hcp Ru (space group P63/mmc), at 8 GPa; vdW-DF-cx; density of states within about 0.2 eV of the Fermi level 0.747 states/eV per atom; mean Fermi velocity 7.195 10⁵ m/s
WC-type MoP, +1.2% isotropic strain within the (0001) plane; AM05; density of states within about 0.2 eV of the Fermi level 0.415 states/eV per atom; mean Fermi velocity 5.935 10⁵ m/s
C40 TaGe2, -1.5% isotropic strain within the (10-10) plane; GGA-PBE; density of states within about 0.2 eV of the Fermi level 0.368 states/eV per atom; energy relative to the unstrained cell 9.111 meV/atom; mean in-plane stress, positive in tension -5.938 GPa
HfN (space group No. 216), +2.4% isotropic strain within the (001) plane; GGA-PBEsol; density of states within about 0.2 eV of the Fermi level 0.329 states/eV per atom; mean Fermi velocity 7.346 10⁵ m/s; energy relative to the unstrained cell 15.12 meV/atom; mean in-plane stress, positive in tension 7.039 GPa